Simulation summary

We ran r²SCAN on Mn1 P2 Sc6 (P$\bar{6}$2m, no. 189) (remark: metallic, and in good metals electrons carry most of the heat) and found that its bulk-to-shear modulus ratio is 1.51, its longitudinal wave velocity is 6.38 km/s, its transverse acoustic velocity is 3.78 km/s, its Debye sound velocity v$_D$ is 4.19 km/s, its T$_D$ is 463 K and its minimum phonon thermal conductivity is 1.1 W m⁻¹ K⁻¹.
We ran r²SCAN on Hf3 Rh4 Y1 (R$\bar{3}$m, no. 166) and found that its V$_{zz}$(Y) is -2.17 ×10²¹ V/m² and its η$_Q$(Y) is 0.00.